hexagonal Sc$_{4}$InAl (P-6m2)
functional: MACE-MPA-0 (machine-learned potential)
V/N: 22 A^3/atom

AlIn3Ga6P10 (P1)
functional: GGA-PBEsol
V/N: 22 A^3/atom